Calculations on ZnI2 on Mo(110) with rev-vdW-DF2 (remark: this method missed its lab check; a bond is so stretched that an adsorbate may be little more than its pieces; some starts fell apart, so it may be short-lived) yield a surface binding energy of the adsorbate, Eb (negative if bound) of -3.74 eV and a formation energy w.r.t. Zn(s) + HI(g) + H2(g) of -5.03 eV.
Calculations on (benzene)(1,3-cyclohexadiene)ruthenium adsorbed on bare monoclinic WO3(001) (undissociated, 0.92 molecules/nm²) with r2SCAN+rVV10 (remark: the gap nearly closes, so it's sensitive to the cell and method) yield a closest-contact distance between adsorbate H and surface W atoms not bonded to each other of 2.68 Å, a largest Δr(Ru–C) upon adsorption of 0.087 Å and a largest change in d(C–C) from the free to the adsorbed molecule of -0.023 Å.